Computed values

formula & space group & system & functional & remark & result \\
\hline
monoclinic HfO2 & P21/c & interstitial Ti, charge +1, spin 1/2, about Ci symmetry & DD-PBE0 on HSE06 geometries & - & total spin-up minus spin-down population of the Hf atoms 0.10 electrons; total spin-up minus spin-down population of the O atoms 0.21 electrons; total spin-up minus spin-down population of the Ti atoms 0.69 electrons \\
clean Cu(111) surface & - & reaction [C5HF6O2]* + Ru(EtCp)2 → EtCp* + [C5HF6O2]Ru(EtCp)* (Ru(EtCp)2 = bis(ethylcyclopentadienyl)ruthenium) at a full inhibitor layer of hexafluoroacetylacetone (enol) (bound by Hhfac → C5HO2F6* + ½ H2; 2.7 per nm²), lateral cell area 1.48 nm², under 10 Pa of gas & transition-state theory on r2SCAN+rVV10 & not checked against measurements; from a constrained structure, not a true saddle; the final products' energy is unknown; with estimated vibrations & log10(net TOF / s⁻¹) at 150 °C, without competing reactions -41.1; log10(net TOF / s⁻¹) at 250 °C, without competing reactions -33.3; log10(net TOF / s⁻¹) at 350 °C, without competing reactions -28.0 \\
OH adsorbed on Si(100)-(2×1), with one OH and one H on each dimer, and every OH on the same side of the row & - & coverage 0.85 per nm², reacted: its O on 2 Si, inserted into a surface bond, and in the surface 1 Si-Si bond opened & rev-vdW-DF2//r2SCAN+rVV10 & not checked against measurements; electrons probably enter the slab's conduction band, so it's sensitive to the cell and method; other products may be lower & reactive adsorption energy from the gas (negative if exothermic) -2.97 eV \\
electron-impact cracking of Mo(C₆H₆)(CO)₂ gas to Mo(CO)₂⁺ + C₆H₆ + 2e⁻ & - & - & B2GP-PLYP-D3(BJ)//ωB97X-D3(BJ) & not checked against measurements & thermochemical threshold at 0 K 10.41 eV \\
an adatom of In on free-standing monolayer h-BN & - & - & HSE06 & lacks dispersion, which matters here; not checked against measurements & binding energy of the free neutral atom to the sheet (positive if bound) 0.07 eV \\
Si₀.₅Ge₀.₅(100) with all dimers as OH–Si–Ge–H, alternating in orientation along the row & - & O atom (bonded to Mo; one of 2 alike) of intact adsorbed MoO2Cl2, 0.82 nm⁻² coverage & r2SCAN ΔSCF on r2SCAN+rVV10 geometries & not checked against measurements; one random arrangement of the alloy; at best metastable, as a reacted form is lower; less sure, as electrons probably drifted into a level that the hole pulls down & O 1s XPS chemical shift referenced to the O atom bonded to Mo in the free MoO₂Cl₂ molecule -3.26 eV; screening contribution to the O 1s binding energy shift with respect to O bound to Mo in gaseous MoO₂Cl₂ -2.71 eV \\
SiBr₂CH₃* → CH₃* + SiBr₂* on the Si-terminated TiSi(210) surface (b < c < a) & - & - & rev-vdW-DF2 & not checked against measurements & surface reaction energy ΔE, each adsorbate in its own cell 0.60 eV \\
antipolar orthorhombic (Pbca) ZrO2 with Y on 6.25% of the cation sites and Nb on 6.25% of the cation sites & - & clamped to the polar phase's (001) plane at 0% biaxial strain, in its own lowest orientation, one quasi-random Zr28Y2Nb2O64 cell & r2SCAN+rVV10 & not checked against measurements & min(a_pc, b_pc, c_pc) 5.042 Å; second-longest pseudocubic lattice parameter 5.069 Å; largest of the three pseudocubic cell lengths 5.276 Å \\
a-InGaZnO₄ model prepared by cooling at 3 K/ps & - & Ga atom (bonded to 4 O; 3.53 Å from the defect) at an O vacancy holding one H (charge +1; as H on metal; the missing O was bonded to 2 In and 1 Ga; nearest metals Ga at 1.8 Å, In at 2.0 Å, In at 2.4 Å, Zn at 3.2 Å and Zn at 3.3 Å) & r2SCAN & such values missed their lab check; a learned potential made the glass & ⁷¹Ga NMR quadrupolar coupling parameter C_Q 22.4 MHz; quadrupole asymmetry parameter η 0.34 \\
bare (110)-oriented GaAs substrate & - & etch step HF(g) → F (on 1 Ga) + H (on 1 As) (HF splitting its H-F bond, starting over Ga and As), supercell cross-section 1.35 nm² & r2SCAN+rVV10 & its k-points omit Γ, so the gap may be too wide & vacuum-referenced highest occupied eigenvalue of the slab prior to the step -5.55 eV; LUMO level of the slab before the etch step (E_vac = 0) -3.87 eV \\
Ir & Fm-3m & free-standing 1.09 nm thick (110) film, 8 atomic layers, with 9.5 F atoms/nm² adsorbed in an ordered layer on the top face, 300 K, current along [1-10] & PBEsol on rescaled r2SCAN geometries & not checked against measurements; functionals differ widely on its moments & G_ball/W 18.8 G₀/nm; Sharvin conductance per unit area 1.35 ×10¹⁵ S/m²; ratio of ballistic conductance per cross-sectional area to that of the bulk 0.659; conductivity ratio σ/σ_bulk assuming equal, constant relaxation times 0.458 \\
SiO₂(101) surface (α-cristobalite) bearing 4.9 OH/nm² as single silanols & - & reaction O-InMe2* + O3 → O-InMe(CH2-OOOH)* (oxidant's insertion; following O-H* + InMe3 → O-InMe2* + CH4; the grafted In is bonded to one O and one OH of the surface), periodic surface cell, 1.63 nm² & transition-state theory on RPBE//r2SCAN+rVV10 & not checked against measurements; one determinant describes ozone poorly & lg(r/s⁻¹) per free surface site, gas → TS, 1 Torr, 100 °C -8.5; lg(r/s⁻¹) per free surface site, gas → TS, 1 Torr, 200 °C -6.2; lg(r/s⁻¹) per free surface site, gas → TS, 1 Torr, 300 °C -4.7; lg(r/s⁻¹) per free surface site, gas → TS, 1 Torr, 400 °C -3.7 \\